MoRhPt (I4mm), (1 1 0)-oriented surface, 7.7 Å thin film by HSE06 => work function 4.82 eV
BaFeP (P4/nmm), (1 0 0)-oriented surface, 5.7 Å thin film by r2SCAN => work function 2.63 eV
Pt7SnSb2 (I4/mmm), (1 0 0)-oriented surface, 4.0 Å thin film by PBEsol => work function 5.11 eV
Y3C2 (R-3m), (11-20)-oriented surface, 5.4 Å thin film by vdW-DF3-opt2 => work function 3.21 eV
Sr2Pd (I4/mcm), (1 0 0)-oriented surface, 7.4 Å thin film by PBEsol => work function 2.52 eV
CrPdAs (Pnma), (0 1 0)-oriented surface, 3.8 Å thin film by mBEEF => work function 4.73 eV
MgScZr2 (Pmm2), (1 1 0)-oriented surface, 7.7 Å thin film by HISS => work function 4.00 eV
Ba2IrO4 (I4/mmm), (0 0 1)-oriented surface, 6.6 Å thin film by TM => work function 2.10 eV
Ti3SiC (Pnma), (0 0 1)-oriented surface, 5.9 Å thin film by r2SCAN => work function 4.07 eV
Rb4Hg2O (C2/m), (1 1 0)-oriented surface, 4.1 Å thin film by r2SCAN => work function 2.11 eV
ZrTa8Nb2, (001) slab, around 7 Å in thickness, indices relative to the ordered structure's axes by HISS => work function 3.87 eV
TaTe2, V substituting for Ta in a sheet, 1 in 12 by mBEEF => work function 5.16 eV